Simulation summary

With hybrid DFT (HSE06), we obtain for the neutral Y_{i} defect in tetragonal CaLa9Y2 in P4/mmm (24-site supercell, all Δμ = 0 relative to the elemental phases) (remark: doubtful: it includes the strain energy of another functional's geometry) a formation energy of 1.32 eV.

Calculations on the neutral Va_{Au} defect (6-fold site) in hexagonal SrPdAu4 in P-6m2 (36-site supercell, all Δμ = 0 relative to the elemental phases) with r2SCAN+rVV10 yield a formation energy of 0.76 eV.

Calculations on a neutral Au-on-In antisite in Au4Cu3In in C2/m (32-atom cell, from the pure elements) with TM (remark: doubtful: it includes the strain energy of another functional's geometry) yield a formation energy of 0.61 eV.

With SevenNet-0 (machine-learned potential), we obtain for a neutral Pd vacancy (next to 9 Pd and 3 Zn) in Pd5Zn in P-62m (36-atom cell, Pd-rich) a formation energy of 0.88 eV.

Calculations on the neutral Mo_{W} defect (next to 6 Te) in hexagonal W3MoS6Te2 in P-6m2 (36-site supercell, all Δμ = 0 relative to the elemental phases) with hybrid DFT (HSE06) (remark: doubtful: it includes the strain energy of another functional's geometry) yield a formation energy of -0.66 eV.

Calculations on a neutral S-on-Se antisite in a sheet of Ga4TeSeS2 (32-atom cell, from the pure elements) with DFT (r2SCAN) (remark: doubtful: it includes the strain energy of another functional's geometry) yield a formation energy of -0.14 eV.

With rVV10, we obtain for the neutral Va_{Te} defect (site 3 of 3) in trigonal Ti2Mo2S5Te3 in P3m1 (36-site supercell, all Δμ = 0 relative to the elemental phases) a formation energy of 2.07 eV.

With r2SCAN+SOC, we obtain for the neutral W_{i} defect in alpha-WP2 (supercell size: 36 atoms, chemical potential limit: P-rich) (remark: doubtful: it includes the strain energy of another functional's geometry) a formation energy of 5.29 eV.